Relaxed structures from a DFT study of the gas-phase protolysis YCl3 + N2H4 → Y(NH2NH)Cl2 + HCl

They can include metastable forms and fragments. Learned potentials proposed many of the starting structures.

A free molecule (2 Cl, 3 H, 2 N and 1 Y atoms, singlet), relaxed in ωB97X-D3(BJ):
8
pbc="F F F"
Y -0.805 0.877 -0.492
Cl -1.265 2.852 0.926
Cl -1.08 0.853 -2.951
N -0.384 -0.962 0.473
H -0.391 -1.861 0.934
N 0.951 -0.452 0.282
H 1.525 -1.032 -0.323
H 1.447 -0.276 1.151

The reactants' complex (3 Cl, 4 H, 2 N and 1 Y atoms, singlet), relaxed in ωB97X-D3(BJ):
10
pbc="F F F"
Y -0.68 0.489 1.186
Cl 0.002 2.851 1.439
Cl 0.526 -1.364 2.323
Cl -3.119 0.248 0.931
N -0.12 -0.753 -0.865
H 0.18 -1.624 -0.433
H -0.346 -0.917 -1.841
N 0.913 0.228 -0.664
H 0.792 0.99 -1.324
H 1.851 -0.147 -0.752
